Simulation summary

Formula & Case & Method & Remark & Result \\
\hline
interstitial H near the interface of Al2O3 on 4H-SiC(0001) & 2.5 Å into the 4H-SiC from interface 1, the Si face, (0001), of 4H-SiC against Al2O3, bonded to 1 C + 1 Si at charge +1, bonded to 3 Si at charge -1 & TASK & one site in one model; its depth differs with its charge; the same calculation in HSE06 missed its lab check & transition level above valence band of 4H-SiC (+1/-1) 1.71 eV \\
fluorinated monoclinic HfO2(-111), with 18.3 F per nm² & Hf atom (bonded to 4 N, and to 2 F of the surface) of intact adsorbed Hf(NMe2)4, coverage 0.76 per nm² & r2SCAN on r2SCAN+rVV10 geometries & the surface is metastable, as it has a lower form; a bond of the surface opens & Bader charge of Hf (ground state) 2.41 e; Bader charge of Hf (with the core hole, counting its charge) 2.41 e; adsorbate's gain of Bader electrons with the core hole (which overstates the charge transfer) 0.19 \\
clean W(110) & reaction Mo(NtBu)2(NMe2)2 → Mo(NtBu)2(NMe2)* + NMe2* (Mo(NtBu)2(NMe2)2 = bis(tert-butylimido)bis(dimethylamido)molybdenum) at a full inhibitor layer of acetylacetone (enol) (bound by Hacac → C5H7O2* + ½ H2; 2.7 per nm²), less one molecule per cell,, 1.48 nm² surface unit cell, gas-phase pressure of 10 Pa & transition-state theory on rev-vdW-DF2//r2SCAN+rVV10 & not checked against measurements; a product has no bond to the surface, and might desorb; its electronic state is in doubt; the product can fall back, so it assumes a further step that takes 1 s; with estimated vibrations & log10 of the net rate per site in s⁻¹, ignoring competing reactions (150 °C) -16.8; log10 of the net rate per site in s⁻¹, ignoring competing reactions (250 °C) -17.4; log10 of the net rate per site in s⁻¹, ignoring competing reactions (350 °C) -17.7 \\
(501) symmetric tilt boundary about the [010] axis in β-phase Sn & - & r²SCAN & this method missed its lab check; r2SCAN puts another bulk phase lower; a lower structure may exist; may depend on the cell's size; sensitive to the k-points & grain boundary energy 0.186 J/m²; excess volume per area 0.05 Å \\
amorphous Si3N4 with 4.3 NH2 and 4.3 NH per nm² & O atom (bonded to O, and to Si of the surface) of intact adsorbed O3, coverage 0.86 per nm² & PBEsol ΔSCF on r2SCAN+rVV10 geometries & its lab check passed, but had no case like this; one small patch, and a learned potential made the glass; the surface is metastable, as it has a lower form; at best metastable, as a reacted form is lower; less sure, as electrons probably drifted into a level that the hole pulls down & core-level O 1s binding energy (from the vacuum level of the adsorbate-free surface, calibrated to one measured line) 536.63 eV \\
reaction Co(EtCp)2(g) + 2 SiH3CH3(g) → CoSi2(s) + 2 cyclo[C(CHCH3)CHCHCHCH](g) + C2H4(g) + 5 H2(g) & - & RPBE//rev-vdW-DF2 & this method missed its lab check, putting depositions too far uphill & electronic reaction energy 2.03 eV; reaction free energy with each gas at 1 bar (200 °C) -1.51 eV; reaction free energy with each gas at 1 bar (300 °C) -2.12 eV; reaction free energy with each gas at 1 bar (400 °C) -2.74 eV \\
O-site vacancy in amorphous quaternary In–Ga–Zn–O, In:Ga:Zn = 4:1:1 & model 1 (174 atoms/cell) & HISS & a learned potential made the glass; not checked against measurements; corrected for the glass's own relaxation & transition level below conduction band (+2/0, between each charge's most stable site) -0.49 eV \\
H-terminated Si$_{0.5}$Ge$_{0.5}$(100)-(2×1) surface with one H per dimer atom & etch step (*Si)GeF3 + HF(g) → *SiH + GeF4(g) (HF breaking the last Ge-Si back bond; once the site has reacted with 2 HF), initial bond lengths at one Ge site: Ge–F 1.72, 1.74, 1.74 Å, Ge–Si 2.39 Å, cell area 1.22 nm² & HSE06-D3(BJ)//r2SCAN+rVV10 & r2SCAN+rVV10 missed its lab check on barriers; a lower path may exist; one random arrangement of the alloy & activation barrier (from the adsorbed state) 2.21 eV; transition-state energy (relative to the separated reactants) 1.87 eV; reverse barrier (from the adsorbed products) 1.83 eV \\
amorphous InGaZnO4 (cooled at 3 K/ps) & Zn atom (neighbours O at 1.95, 2.00 and 2.05 Å; H at 1.75 Å; nearest metal Ga at 2.94 Å; 1.75 Å from the defect) at an O vacancy holding one H (charge +1; as H on metal; the missing O was bonded to 3 In and 1 Zn; nearest metals Zn at 2.0 Å, In at 2.0 Å, In at 2.7 Å, In at 3.1 Å and Ga at 3.3 Å) & HSE06 on r2SCAN geometries & such values missed their lab check; a learned potential made the glass & quadrupole coupling C_Q of ⁶⁷Zn 23.5 MHz; field-gradient asymmetry η 0.61 \\
tetragonal (P42/nmc) HfO2 with Ti on 6.25% of the cation sites & clamped to the polar phase's (111) plane at 0% biaxial strain, in its own lowest orientation, one quasi-random Hf30Ti2O64 cell & PBEsol & the same calculation in r2SCAN+rVV10 missed its lab check; the tetragonal cell is distorted, and is tetragonal only on average; functionals disagree widely & mean static permittivity (at fixed strain) 61.9; static permittivity normal to the film (at fixed strain, with its fourfold axis at about 55° to the film's normal) 42.8; lowest principal static permittivity (at fixed strain) 19.0; middle principal static permittivity (at fixed strain) 48.7; highest principal static permittivity (at fixed strain) 118.0 \\
clean Cu(111) & surface Cu atom (bonded to 9 Cu, and to Si of the adsorbate; 0.1 Å above the adsorbate-free surface's top heavy atom; one of 2 alike) beside the adsorbed product of the step SiMe3(NMe2) → SiMe3* + NMe2*, surface coverage 1.14 nm⁻² & PBEsol ΔSCF on r2SCAN+rVV10 geometries & its lab check passed, but had no case like this; the product may have lower forms & core-level Cu 2p3/2 binding energy (from the Fermi level, calibrated to one measured line) 932.70 eV; core-level Cu 2p3/2 binding-energy shift (relative to the substrate's own line) -0.11 eV \\
reaction Ta((CH3)3CN)(N(CH3)2)3* → Ta(N(CH3)2)3* + (CH3)3CN* on Si-terminated TaSi2(10-12) & - & RPBE//rev-vdW-DF2 & the reactant is unbound in this method, so this means little & activation barrier from the adsorbed reactant 1.70 eV \\